Calculated properties

Crystal, System, Method, Remark, Result
a free-standing (011) film of 8 cation layers cut from polar orthorhombic (Pca21) Hf0.5Zr0.5O2, "polar axis c, Hf and Zr in alternate planes, with 1 × (F⁻ added on the positive face and O replaced by F on the negative face) per 37 Å² cell", r2SCAN on r2SCAN+rVV10 geometries, not checked against measurements; the bare film is only metastable, "energy change from the bare film (per pair of charges put on the faces, taking up HF and giving off H2O, negative if favorable) -3.890 eV"
a free-standing (001) film of 6 cation layers cut from θ (C2/m) Al2O3, "indexed on a 11.8 × 2.9 × 5.6 Å cell, 2×1 cell, with 2 × (O replaced by NH) on each face per 34 Å² cell", LDA on r2SCAN+rVV10 geometries, not checked against measurements, "energy change from the bare film (per O replaced by NH, taking up NH3 and giving off H2O, negative if favorable) 0.536 eV"
(0001) slab in vacuum with 2 cation layers cleaved from bulk wurtzite AlN (space group P6_3mc), "3 H⁺ on the negative surface balanced by as many OH⁻ on the positive surface, adsorbed in a 33 Å² (2×2) cell", one-shot HSE06 on r2SCAN+rVV10 orbitals and geometries, "not checked against measurements; it may have no barrier to the lower form; rough, as the bare film leaves this phase; only metastable", "energy change from the bare film (per pair of charges put on the faces, taking up H2O, negative if favorable) -1.698 eV"
a free-standing (001) film of 6 cation layers cut from polar orthorhombic (Pca21) ZrO2, "polar axis c, 1×2 cell, with 3 × (F⁻ added on the positive face and O replaced by F on the negative face) per 53 Å² cell", r2SCAN+rVV10, "not checked against measurements; includes the effect of the field from its faces' net charge; it may have no barrier to the lower form; rough, as the bare film leaves this phase; only metastable", "energy change from the bare film (per pair of charges put on the faces, taking up HF and giving off H2O, negative if favorable) -2.473 eV"
"free-standing (10-10) film of hexagonal La2O3, space group P-3m1, 4 cation layers thick", "indexing cell 3.9 × 3.9 × 6.1 Å, surface cell 2×1, HF coverage per face: 2 per 48 Å²", HSE06 on r2SCAN+rVV10 geometries, not checked against measurements; the bare film is only metastable, "energy change from the bare film (per HF taken up, negative if favorable) -2.872 eV"
"t-HfO2 (001) slab in vacuum (P42/nmc, 6 cation layers)", "Miller indices based on a 3.6 × 3.6 × 5.2 Å unit cell, replacement of 3 O with 2 N, 1 such per 25 Å² cell on each surface", PBEsol on r2SCAN+rVV10 geometries, "not checked against measurements; the film left that phase as it relaxed, and what it became depends on the search; the bare film is only metastable", "energy change from the bare film (per 3 O replaced by 2 N, taking up NH3 and giving off H2O, negative if favorable) 4.618 eV"